Mo5Sc (C2/m) | r2SCAN | volume: 16.2 Å³/atom